Formula  Space group  Case  Theory  Result  experiment
CaMnCl4  P2/m  -  LDA  maximum local spin moment 4.790 Bohr magnetons  -
Cu2O  Cmcm  -  HSE06  formation energy per atom -0.41 eV atom⁻¹  Cu2O (cubic, Pn-3m): formation enthalpy -168.6 kJ/mol
La3IrPd2Sn3  P-62m  -  r²SCAN  unit cell dimension a 7.668 Å; lattice constant c 4.194 Å  -
Ba3Au4  Immm  (100) surface, 10.9 Å film  vdW-DF3-opt1  electron work function 3.17 eV  -
Ba2SrO3  Fddd  substitutional sulfur impurity at the oxygen site (S_O) (site 1 of 2), 1 of 12 replaced  HSE06  calculated maximum bandgap in the neighbourhood of the Fermi energy 3.736 eV; calculated ε(lowest unoccupied) − ε(highest occupied) 3.736 eV  -
Hf2W2C3Si  P63/mmc  P substituting for C (next to 6 W), 5.56% P  r²SCAN  unit cell dimension a 3.197 Å; lattice constant c 23.43 Å; average distance from the dopant site to its 6 nearest neighbors 2.479 Å; change in average atomic volume 1.950 %  -
Sr2Pd4In3Ga  P-4m2  -  PBEsol  N(E) within ~0.4 eV of EF 0.494 states/eV per atom  -
Zn2SiO4  I-42d  substitutional iron impurity at the zinc site (Fe_Zn), 1 of 12 replaced  HSE06  calculated maximum bandgap in the neighbourhood of the Fermi energy 2.296 eV; calculated ε(lowest unoccupied) − ε(highest occupied) 2.296 eV; net μ_spin per cell 4 Bohr magnetons; maximum local spin moment 3.496 Bohr magnetons  undoped Zn2SiO4 (willemite, R-3): band gap 5.4 eV